Simulation summary

r²SCAN predicts that Li on Zn's site at the S core of the 30° Shockley partial in ZnS (F-43m) (Burgers vector 1/6⟨112⟩, line along ⟨110⟩, glide plane (111), core structure: glide set, unreconstructed, one defect per 15.2 Å of line) has a distance from Li to its nearest atom (at the core, charge +1) of 2.38 Å, a Löwdin charge of Li (at the core, charge +1) of 0.63 e, a distance of its best site from the core's centre (charge +1) of 2.4 Å and an excess Voronoi volume of its best site in the clean core (charge +1) of -0.4 %.
r²SCAN gives interstitial Li at the As core of the 30° Shockley partial in GaAs (F-43m) (Burgers vector 1/6⟨112⟩, line along ⟨110⟩, glide plane (111), core structure: glide set, with its core atoms paired along the line, one defect per 16.0 Å of line) a distance from Li to its nearest atom (in the bulk, charge +1) of 2.50 Å and a Löwdin charge of Li (in the bulk, charge +1) of 0.76 e.